Calculated properties

orthorhombic CuAgIn4As2Te4 in C222, orthorhombic by vdW-DF3-opt2 → calculated band gap 0.00 eV
monoclinic LiCa2NTe in C2/m, monoclinic by HSE (remark: doubtful: a label or description may not fit the structure that was computed) → unit-cell parameter a 6.906 Å, length of lattice vector b 6.905 Å
triclinic Pd4NiPt in P1, triclinic by EAM (force field) (remark: doubtful: the cell and its end members may not have kept one structure) → mixing enthalpy with respect to C2/m Pd2Ni and C2/m Pd2Pt -3.747 meV/atom
tetragonal Ti3Nb2Ru5 in P4/mmm, tetragonal, (101) surface plane, slab thickness = 12.0 Å by r²SCAN+SOC → E_vac − EF 3.65 eV
In3Se4 in R-3m by rVV10 → elastic tensor component C33 48.41 GPa, elastic tensor component C44 12.76 GPa, νH 0.304
GdY3Cu2O8 in Amm2 by MACE-MPA-0 (machine-learned potential) → volume 12.8 Å³ per atom
D019 Ni3In, Au at the Ni position, 1 of 18 replaced by GGA-PBEsol (remark: doubtful) → spin polarization ratio near the Fermi energy -12.74 %, net spin magnetization integrated over the cell 1.85 μB
Ca2RhZn3 in P63/mmc, (10-10) surface, 13.8 Å film by DFT-LDA (remark: doubtful: it includes the strain energy of another functional's geometry) → γ_surf 1.27 J/m²
HfTiN2 in I41/amd, neutral N vacancy, 32-atom cell by OFR2 → electronic DOS in a window of about ±0.4 eV centered on the Fermi energy 0.404 states/eV per atom
tetragonal BaMnRhP2 in I-4m2, tetragonal by MACE-MPA-0 (machine-learned potential) (remark: without LO-TO splitting) → highest phonon wavenumber at q = 0 (without LO–TO splitting) 305 cm^-1
trigonal ordered Hf0.75Ti0.25As in P3m1, trigonal by HSE → electronic DOS in a window of about ±0.4 eV centered on the Fermi energy 0.272 states/eV per atom
monoclinic GaAl3B2P6 in C2, monoclinic, neutral Al monovacancy (site 1 of 3), 36-atom supercell, referenced to the pure elements by DFT-LDA (remark: doubtful: it includes the strain energy of another functional's geometry) → formation energy E_f 3.52 eV
tetragonal In9SnBi2 in P4/mmm, tetragonal by r²SCAN+SOC → electronic DOS in a window of about ±0.4 eV centered on the Fermi energy 0.494 states/eV per atom
tetragonal ZrCuGe2 in P4/nmm, tetragonal, Si at the Ge position (4-fold site), 1 of 16 replaced by HSE → substitution energy -0.03 eV
BiSeBr, sheet by r²SCAN+D3(BJ)-ATM (remark: doubtful) → VBM depth below vacuum 6.43 eV
Cd7ZnS2Se6 in Pm, neutral Se vacancy (site 5 of 6), 32-atom cell by HSE → average displacement of first-nearest-neighbor atoms away from the defect site -0.186 Å, maximum displacement of a host atom from its unrelaxed position 0.883 Å